Simulation summary

Calculations on Pd₄Au (Immm, orthorhombic) with r2SCAN yield a theoretical band gap E_g of 0.0 eV.

With PET-MAD-S 1.6 (machine-learned potential), we obtain for ordered Ta₁.₅Nb₁.₅Te (R32, rhombohedral) (1:1 superlattice) an atomic volume of 18 Å^3/atom.

Calculations on TaFe₂Pt (P4/mmm, tetragonal) with PBEsol+DMFT yield a maximum long-time d-shell magnetic moment in the paramagnetic phase of 0.782 μ_B, a max. instantaneous d moment of 1.909 μ_B and a quasiparticle mass enhancement factor m*/m_b of 1.976.

Calculations on LiNbFePb (F-43m, cubic) with PBEsol yield an atomic volume of 15 Å^3/atom.